PBEsol gives rhombohedral CaRb2Se2O8 (R-3m) a formation enthalpy of -1.59 eV per atom. PBEsol predicts that Sc2VAlO6 (R3) has a formation enthalpy of -3.14 eV per atom. PBEsol predicts that rhombohedral Sc2Te3 (R-3c) has a formation enthalpy of -1.19 eV per atom. HSE06 gives hexagonal Co3W (P-6m2) (remark: doubtful: it relaxed to a cell whose proportions differ from the given one's by over 8%) a formation enthalpy of 0.26 eV per atom. r2SCAN predicts that monoclinic Cr2V2C3 (C2/m) has a formation enthalpy of -0.32 eV per atom. LDA gives monoclinic C5F2BrI2N (P21/c) a formation enthalpy of -0.31 eV per atom. PBEsol predicts that monoclinic In2Sc5N7 (C2/m) (C2/m ordering, 48% unlike pairs) has a formation enthalpy of -1.42 eV per atom. HSE06 predicts that trigonal GaPbPt4Y2 (P-3m1) (remark: doubtful: it includes the strain energy of another functional's geometry) has a formation enthalpy of -1.07 eV per atom. PBEsol predicts that orthorhombic Bi2CoZr2Hf4 (Amm2) has a formation enthalpy of -0.37 eV per atom. PBEsol gives LiFeSe2 (I-42d) (remark: not the ground state) a formation enthalpy of -0.40 eV per atom. PBEsol predicts that tetragonal Mn2ScP2 (I4/mmm) has a formation enthalpy of -1.00 eV per atom. PET-OMAD-S (machine-learned potential) gives rhombohedral ZnPb3S3Se (R3m) a formation enthalpy of -0.50 eV per atom. RPA@r2SCAN predicts that cubic Al4CoCdO8 (F-43m) has a formation enthalpy of -2.77 eV per atom. PBEsol gives tetragonal Au2Rh2Ba4CN (I4/mmm) a formation enthalpy of -0.45 eV per atom. PET-MAD-S 1.6 (machine-learned potential) gives monoclinic K2CaI4 (C2/m) a formation enthalpy of -1.91 eV per atom. PBEsol+D3(BJ) gives monoclinic C4HN5 (P21/c) (remark: doubtful: it includes the strain energy of another functional's geometry) a formation enthalpy of 0.31 eV per atom. PET-OMat-S (machine-learned potential) predicts that MnPd2Sn (Fm-3m) has a formation enthalpy of -0.43 eV per atom. r2SCAN predicts that trigonal NiRhPt (P3m1) has a formation enthalpy of 0.03 eV per atom. r2SCAN+D3(BJ) gives monoclinic C6H8P2O4 (P21/c) a formation enthalpy of -0.38 eV per atom. RPA@r2SCAN gives tetragonal RuTiTa6 (I4/mmm) a formation enthalpy of -0.11 eV per atom. HSE06 gives rhombohedral OsCsF6 (R-3m) (remark: doubtful: it includes the strain energy of another functional's geometry) a formation enthalpy of -2.26 eV per atom. LDA predicts that TiNi4In3 (I4/mmm) (remark: doubtful: it includes the strain energy of another functional's geometry) has a formation enthalpy of -0.28 eV per atom. r2SCAN predicts that tetragonal Al3AgIrCo (I4/mmm) has a formation enthalpy of -0.52 eV per atom. HSE06 predicts that tetragonal In4SrGe3 (P4/mmm) (remark: doubtful: it includes the strain energy of another functional's geometry) has a formation enthalpy of -0.08 eV per atom.